When the (100) surface plane of YRh₂B₂C (I4/mmm, tetragonal) (t_film = 9.4 Å) is calculated with r2SCAN meta-GGA, the workfunction is 4.23 eV.